DFT results

Calculations on the gas-phase reaction [Y(NMe2)3]2 → 2 Y(NMe2)3 with a collision-limit estimate on ωB97M-V//PBE0-D3(BJ) (remark: not checked against measurements) yield a log10 of an upper bound on the high-pressure rate constant in s⁻¹ at 200 °C of -8.1, a log10 of an upper bound on the high-pressure rate constant in s⁻¹ at 300 °C of -3.2 and a log10 of an upper bound on the high-pressure rate constant in s⁻¹ at 400 °C of 0.1.

With a collision-limit estimate on PBE0-D3(BJ), we obtain for the gas-phase reaction AlMe2(NH2) → AlMe2 + NH2 (remark: not checked against measurements) a log10 of an upper bound on the high-pressure rate constant in s⁻¹ at 200 °C of -29.9, a log10 of an upper bound on the high-pressure rate constant in s⁻¹ at 300 °C of -21.5 and a log10 of an upper bound on the high-pressure rate constant in s⁻¹ at 400 °C of -15.6.

Calculations on the gas-phase reaction BiMe2(NiPr2) → BiMe2 + NiPr2 with a collision-limit estimate on PBE0-D3(BJ) (remark: not checked against measurements) yield a log10 of an upper bound on the high-pressure rate constant in s⁻¹ at 200 °C of 1.7, a log10 of an upper bound on the high-pressure rate constant in s⁻¹ at 300 °C of 4.8 and a log10 of an upper bound on the high-pressure rate constant in s⁻¹ at 400 °C of 7.0.

With a collision-limit estimate on PBE0-D3(BJ), we obtain for the gas-phase reaction AsH → As + H (remark: not checked against measurements) a log10 of an upper bound on the high-pressure rate constant in s⁻¹ at 200 °C of -14.9, a log10 of an upper bound on the high-pressure rate constant in s⁻¹ at 300 °C of -9.7 and a log10 of an upper bound on the high-pressure rate constant in s⁻¹ at 400 °C of -6.0.